Simulation summary

* gaseous ScO(OH), name: hydroxooxoscandium: ωB97X-D3(BJ) Hirshfeld charge on the Sc atom 0.91 e, Hirshfeld charge on the lone O on the central Sc -0.59 e, Hirshfeld charge on the hydroxo ligand -0.32 e
* gaseous ScCl2⁻, singlet, anion of: scandium dichloride: ωB97X-D3(BJ) Hirshfeld charge on the Sc atom -0.15 e, Hirshfeld charge on each Cl atom -0.42 e